At the r2SCAN meta-GGA level, Zr2Ge (P-62m) shows an elastic modulus c11 of 226 GPa, an elastic modulus c12 of 77.0 GPa, an elastic modulus c13 of 90.6 GPa, an elastic modulus c33 of 181 GPa and an elastic modulus c44 of 85.1 GPa.
At the r2SCAN meta-GGA level, Ba2IrO3 (Immm) shows an elastic modulus c44 of 41.4 GPa, an elastic modulus c55 of 38.2 GPa and an elastic modulus c66 of 44.4 GPa.